Within r²SCAN+rVV10 with HSE06 band edges + a hydrogenic model with r²SCAN's band mass, an yttrium-for-hafnium substitution (Y_Hf) in 1T-HfS₂ (P3̄m1) (in the growth that favours it most, with chemical potentials relative to the elements of -5.89 eV for Y and -5.1 eV for Hf) (remark: not checked against measurements) is found to have a formation energy with Fermi level at valence band top (charge 0) of 1.57 eV.
N_O in amorphous In-Ga oxide (In:Ga = 3:1) (at an O site originally bonded to Ga at 2.01 Å, In at 2.07 Å, In at 2.08 Å, In at 2.28 Å) was studied in HISS (remark: a learned potential made the glass; not checked against measurements, and a related check on crystals missed; one site in one model), where its transition level below conduction band (+1/-1) equals 1.09 eV and its transition level above valence band (+1/-1) equals 2.06 eV.
Within ωB97M-V//ωB97X-D3(BJ), the Si(OH)⁺ + Cl + 2e⁻ channel in electron ionization of gaseous SiCl(OH) (remark: not checked against measurements) is found to have a thermochemical threshold energy at 0 K of 11.16 eV.
Within r²SCAN+rVV10, the reaction H* + H* → H2(g) (recombinative desorption) at neighbouring atoms of two dimers in one row (Ge-H and Ge-H) on otherwise clean Ge(001)-2×1 with its in-plane lattice constant strained by −1.5% (2.48 nm² cell) is found to have a H-H distance at the transition state (a bond that the reaction forms) of 1.05 Å, a Ge-H distance at the transition state (a bond that the reaction breaks, shorter of two) of 1.81 Å, a Ge-H distance at the transition state (a bond that the reaction breaks, longer of two) of 1.83 Å and a lower bound on the transition state's imaginary frequency of 975 cm-1.
Within r²SCAN+rVV10, a gain peak (mostly the scissor of CH2 bonded to C and Si) in the infrared difference spectrum (after less before, reacting groups only, field normal to the surface, 20 cm-1 line width) of the step Si-H* + Si(nPr)Cl3 → Si-Si(nPr)Cl2* + HCl on Si(100)-(2×1), with one H on each dimer atom (1.2 nm² cell) (remark: the product may have lower forms) is found to have a harmonic wavenumber of 1415 cm-1.
Ti(CH₃)(a) → Ti(CH₂)(a) + H(a) on the Si-terminated (111) face of TiSi₂, Strukturbericht C54 was studied in rev-vdW-DF2 (remark: this method puts whole depositions too far uphill), where its reaction energy (each species adsorbed separately) equals 0.22 eV.
Ti migration by the vacancy mechanism in CuAl2 (I4/mcm) (on Al's site, paired with a vacancy of Al) was studied in r²SCAN, where its Bader charge of Ti (in the lowest state) equals 1.20 e, its magnetic moment of Ti (in the lowest state) equals 0.0 μB, its relaxation volume (in the lowest state) equals -10.1 Å³, its shortest Ti-Al distance (in the lowest state) equals 2.80 Å and its shortest Ti-Cu distance (in the lowest state) equals 3.15 Å.
gaseous Ga(EtCp)Me2 (name: (ethylcyclopentadienyl)dimethylgallium) was studied in ωB97M-V//ωB97X-D3(BJ), where its C 2p share of the orbital emptied by vertical ionization equals 90 %, its Ga 4p share of the orbital emptied by vertical ionization equals 4 % and its root-mean-square radius of the orbital emptied by vertical ionization equals 1.9 Å.
An In atom (neighbours O at 2.11, 2.13, 2.13, 2.19, 2.19 and 2.52 Å; nearest metal Zn at 3.09 Å; 3.36 Å from the defect) at interstitial H (charge 0; as H on metal; nearest metals Zn at 1.7 Å, In at 2.4 Å, Zn at 2.8 Å, In at 2.9 Å and Zn at 3.1 Å) in amorphous In-Zn-O with In:Zn = 1:2 was studied in HSE06 on r²SCAN geometries (remark: a learned potential made the glass; the structure isn't a minimum in HSE06; this method's Ga and In couplings were 30 to 70% too small in two measured radicals; the isotropic part lacks core polarization; this form is never the stable one in HSE06), where its isotropic ¹¹⁵In hyperfine coupling equals -34.7 MHz, its principal ¹¹⁵In hyperfine value (smallest in size) equals -33.8 MHz, its principal ¹¹⁵In hyperfine value (middle in size) equals -34.5 MHz and its principal ¹¹⁵In hyperfine value (largest in size) equals -35.8 MHz.
A Ga atom (bonded to 4 O at 1.82 to 1.93 Å) in a-InGaZnO₄ (low density, 5.24 g/cc) (defect-free, quenched sample 3) was studied in LAK on r²SCAN geometries (remark: such values missed their lab check; a learned potential made the glass), where its quadrupole coupling C_Q of ⁷¹Ga equals 24.5 MHz.
Within r²SCAN+rVV10, a Pca2_1 ZrO₂ (111) slab in vacuum (5 cation layers) (polar axis c, with 3 NH3 taken up on each face per 46 Å² cell) (remark: not checked against measurements) is found to have a polar displacement in the film's middle as a share of the bulk's (along the bulk's direction) of 80 %, a polar displacement of the cations relative to the anions in the film's middle (in-plane magnitude) of 0.231 Å and a polar displacement of the cations relative to the anions in the film's middle (toward the positive face) of 0.074 Å.
Within HSE, vacant O site near the junction of GeO₂ with the (001) surface of Ge (0.1 Å into the amorphous GeO2 from interface 2, at a site bonded to 2 Ge) (remark: one site in one model; one charge is only metastable; this method missed its lab check) is found to have a transition level above valence band of amorphous GeO2 (0/-2) of 4.44 eV and a transition level below conduction band of amorphous GeO2 (0/-2) of 0.74 eV.
Within r²SCAN, an additional O atom in a-W₂N (in one cell, at the most stable site, with nearby atoms W 2.00, W 2.06, W 2.10, W 2.11 Å away) (remark: a learned potential made the glass) is found to have a vibrational frequency of O in the fixed host (lowest of three modes) of 445 cm⁻¹, a vibrational frequency of O in the fixed host (middle of three modes) of 545 cm⁻¹ and a vibrational frequency of O in the fixed host (highest of three modes) of 595 cm⁻¹.
Within r²SCAN+rVV10, one Sb atom on free-standing monolayer 1T-SnS2 with two S vacancies, one in each face and as close as they can be (at the transition state for passing through) is found to have a distance from the sheet's mid-plane of 0.20 Å, a Bader charge of Sb of 0.27 e, a shortest Sb-Sn distance of 2.75 Å and a deformation energy of the sheet of 2.63 eV.
Within transition-state theory on rev-vdW-DF2//r²SCAN+rVV10, MoOCl4 adsorbed on a full inhibitor layer of acetic acid (bound by AcOH + OH* → C2H3O2* + H2O; 5.4 per nm²) on amorphous Al₂O₃ surface bearing 7.2 OH groups per nm² (1.11 nm² cell) (remark: not checked against measurements; one patch of a glass that a learned potential made; the reference layer relaxed to a lower form; the slab has a lower form; with estimated vibrations) is found to have a Arrhenius activation energy of molecular desorption (400 °C) of 0.65 eV, a log10 of the rate constant of molecular desorption in s⁻¹ (250 °C) of 11.3 and a log10 of the rate constant of molecular desorption in s⁻¹ (400 °C) of 12.7.
a single P dopant replacing a host atom 3.1 Å under the W(100) surface was studied in RPBE on rescaled rev-vdW-DF2 geometries (remark: the same calculation in rev-vdW-DF2 missed its lab check on pure metals), where its substitution energy (P taken from gaseous PH3 minus 3/2 H2, W returned to solid W) equals 1.37 eV and its segregation energy (from the like site 4.6 Å deep, negative if this site is favored) equals -0.60 eV.